First-principles data

anticotunnite Na<sub>2</sub>S was studied in r2SCAN+rVV10, where its shear modulus equals 16 GPa and its E-modulus equals 41 GPa.